DFT results

Ta-Sn compound TaSn₂ in Fddd / r²SCAN (remark: In frozen waves, with the same functional and other k-points, the mode nearest to the one at 37 cm⁻¹ lies at 51, so that frequency is doubtful) / highest mode slope 3.5 cm-1/GPa / highest mode Gruneisen parameter 1.86 / least Gruneisen parameter of modes from 50 cm-1 0.8 / bulk modulus 111 GPa
copper oxide CuO in I4/m, at 300 K / r²SCAN / frequency below which heat is carried (50%) 66 cm-1 / frequency below which heat is carried (90%) 184 cm-1